When Ag2HgGeTe3Se (Cm) is calculated with r2SCAN+rVV10, the electron density of states mass is 0.14 m_e, the effective density of conduction states at 300 K is 1.4e+18 per cm³, the distance to the next conduction band is 1.09 eV, the hole mass is 0.36 m_e, the hole density of states mass is 0.58 m_e and the effective density of valence states at 300 K is 1.1e+19 per cm³. When MgNi7As2 (I4/mmm) is calculated with r²SCAN, the shear modulus is 59.1 GPa, the Young's modulus is 158 GPa, the Poisson ratio is 0.34, the density is 7.71 g/cm³, the hydrostatic bulk modulus is 161 GPa and the universal anisotropy index is 0.71. We ran r²SCAN on Mn2BaSe3 (Cmcm, orthorhombic) and found that its Curie Weiss temperature is -817 K. When Zr4C2Sb (Cmcm, orthorhombic) is calculated with r²SCAN, the mean Bader charge (Zr) is 1.51 e, the mean Bader charge (C) is -2.19 e and the mean Bader charge (Sb) is -1.64 e.